When a bilayer of WSSe (S-W-Se from the bottom) on WSSe (Se-W-S from the bottom) midway between AbA BcB and AbA CaC stacking (sites lettered from the bottom, anions in capitals, doped by two symmetric gates, carriers at 300 K, atoms held fixed) is calculated with DFT-LDA (remark: not checked against measurements), the electronic free energy relative to AbA BcB stacking with 3×10¹³ holes per cm² is 21.16 meV per unit cell, the electronic free energy relative to AbA BcB stacking with 1×10¹³ holes per cm² is 20.00 meV per unit cell, the electronic free energy relative to AbA BcB stacking with 0.3×10¹³ holes per cm² is 19.48 meV per unit cell, the electronic free energy relative to AbA BcB stacking with no carriers is 19.25 meV per unit cell, the electronic free energy relative to AbA BcB stacking with 0.3×10¹³ electrons per cm² is 19.27 meV per unit cell and the electronic free energy relative to AbA BcB stacking with 1×10¹³ electrons per cm² is 19.30 meV per unit cell.
When the gas-phase dissociation WO2Br → WOBr + O is calculated with PBE0-D3(BJ)//ωB97X-D3(BJ) (remark: not checked against measurements), the bond dissociation energy at 0 K is 6.92 eV.
We ran B3LYP-D4/C-PCM on the intermediate in the aqueous cleavage of the Si-H bond of SiH(SiH3)2-H (a cluster model of silicon) by HF2⁻ (4 further explicit waters, etchant at 1 mol/L, associative path; at this point: adduct) and found that its Si-H distance (bond to the leaving group) is 1.566 Å, its Si-F distance (new bond) is 1.958 Å and its angle between the new bond and the bond to the leaving group is 179 degrees.
We ran RPBE//rev-vdW-DF2 on SiBr3CH3 adsorbate on the silicon-terminated (112) face of tetragonal-phase WSi2 (remark: the same calculation in rev-vdW-DF2 missed its lab check) and found that its adsorption energy (negative if bound) is 0.26 eV and its formation energy (against CH4(g), SiH4(g), HBr(g) and H2(g)) is -1.61 eV.
When a single gas-phase pair of neutral N and Co atoms (lowest electronic state found, head-on collision, by centre-of-mass energy) is calculated with scalar-relativistic PBE0 (remark: not checked against measurements), the distance of closest approach (at 1 eV) is 1.258 Å, the distance of closest approach (at 3 eV) is 1.191 Å, the distance of closest approach (at 10 eV) is 1.064 Å, the distance of closest approach (at 30 eV) is 0.899 Å, the distance of closest approach (at 100 eV) is 0.702 Å and the distance of closest approach (at 300 eV) is 0.536 Å.
We ran r2SCAN meta-GGA on a Zn atom (with a share of the trapped electrons; neighbours O at 1.96, 1.98 and 2.18 Å; nearest metal In at 2.78 Å; 4.15 Å from the defect) at interstitial H (charge -1; as a hydroxyl; nearest metals Zn at 2.4 Å, Ga at 2.5 Å, Ga at 2.7 Å, Zn at 2.9 Å and Zn at 2.9 Å) in InGaZnO4 (amorphous) (remark: such values missed their lab check; a learned potential made the glass; it may ionize in a larger cell; metals trap two of the electrons, and in HSE06 such forms are almost never as stable as charge +1) and found that its quadrupole coupling C_Q of ⁶⁷Zn is 23.0 MHz and its field-gradient asymmetry η is 0.41.
When a Ga atom (neighbours O at 1.80, 1.83 and 1.85 Å; nearest metal Ga at 2.89 Å; 2.4 Å from the defect) with the most spin in its sphere at an O vacancy holding one H (charge 0; as H on metal; the missing O was bonded to 3 Ga; nearest metals Ga at 1.8 Å, Ga at 1.8 Å, Ga at 2.4 Å, Ga at 3.4 Å and Ga at 3.5 Å) in In-Ga-O in the amorphous phase (In:Ga at. ratio 1:5) is calculated with HSE06 on r2SCAN geometries (remark: a learned potential made the glass; this form is never the stable one in HSE06), the net s spin on the atom (in its PAW sphere) is 0.058 electrons, the net p spin on the atom (in its PAW sphere) is 0.096 electrons and the net d spin on the atom (in its PAW sphere) is 0.016 electrons.
When Re3N (space group P-6m2) (r2SCAN structure) is calculated with r2SCAN + Boltzmann transport with a constant relaxation time (remark: this method missed its lab check on Hall coefficients for a constant mean free path), the ordinary weak-field Hall coefficient at 295 K (negative if electron-like) (field along a) is -0.037 ×10⁻¹⁰ m³/C, the ordinary weak-field Hall coefficient at 295 K (negative if electron-like) (field along c) is -1.82 ×10⁻¹⁰ m³/C and the ordinary weak-field Hall coefficient at 295 K (negative if electron-like) (averaged over directions) is -0.632 ×10⁻¹⁰ m³/C.